First-principles data

r2SCAN with HSE06 band edges predicts that a Hg_S center in HgMg4S5 (space group R3m) (3a position with (x, y, z) = (0, 0, 0.95)) (remark: further charges may be stable) has an E(2+/0) - E_VBM of 1.14 eV, an E_CBM - E(2+/0) of 1.14 eV, an E(0/2−) - E_VBM of 2.21 eV and an E_CBM - E(0/2−) of 0.07 eV.

hybrid DFT (HSE06) gives a N_O center in Ba3P6O6N8 (space group P-3) an E(1+/0) - E_VBM of 0.06 eV, an E_CBM - E(1+/0) of 5.97 eV, an E(0/1−) - E_VBM of 1.33 eV and an E_CBM - E(0/1−) of 4.69 eV.

DD-RSH-CAM gives a H_i center in defect chalcopyrite zinc gallium selenide (space group I-4) an E(1+/1−) - E_VBM of 2.25 eV and an E_CBM - E(1+/1−) of 0.74 eV.

hybrid DFT (HSE06) predicts that a V_Cs center in β-Cs2I4O11 (Wyckoff position 4e at (0.12, 0.25, 0.06)) has an E(3+/1−) - E_VBM of 1.15 eV and an E_CBM - E(3+/1−) of 3.18 eV.